At the r2SCAN level, ScAgNiGa (space group P$\bar{3}$m1, no. 164) shows a DOS near E$_F$ (about ±0.2 eV) of 0.497 states/eV per atom and a relative energy E$_{rel}$ (reference: P63mc structure) of 6.39 meV atom⁻¹. According to LDA, MnBi$_2$O$_6$ (space group P$\bar{3}$1m, no. 162) (remark: not the ground state) has a DOS near E$_F$ (about ±0.2 eV) of 0.391 states/eV per atom, a near-E$_F$ spin polarization of 9.63 % and a largest on-site spin moment of 2.490 μ_B. According to WC, CdPt4PdSb (space group P4/mmm) has a DOS near E$_F$ (about ±0.2 eV) of 0.389 states/eV per atom. At the PBEsol level, Fe$_2$CoPd$_3$Ni$_2$ (space group R3m, no. 160) (under an applied pressure of 1.5 GPa) shows a DOS near E$_F$ (about ±0.2 eV) of 0.998 states/eV per atom, a near-E$_F$ spin polarization of -59.02 % and a largest on-site spin moment of 2.814 μ_B. At the PBEsol+SOC level, HfFeAs (space group P-62m) (on the lattice of NbFeAs) shows a DOS near E$_F$ (about ±0.2 eV) of 0.705 states/eV per atom. According to SG4, SrAuNiBiSb (space group P4/nmm, no. 129) has a DOS near E$_F$ (about ±0.2 eV) of 0.383 states/eV per atom. According to r2SCAN, BaSrLiRuO$_6$ (space group F$\bar{4}$3m, no. 216) has a DOS near E$_F$ (about ±0.2 eV) of 0.567 states/eV per atom. According to r2SCAN, PdAl$_2$ (space group Fm$\bar{3}$m, no. 225) ((110) biaxial strain, ε = -1.5%) has a DOS near E$_F$ (about ±0.2 eV) of 0.365 states/eV per atom, a ⟨v$_F$⟩ of 11.04 10⁵ m/s, an E$_{strained}$ − E$_{unstrained}$ of 3.864 meV atom⁻¹ and an average in-plane stress (σ$_{xx}$ + σ$_{yy}$)/2 (tensile > 0) of -2.678 GPa.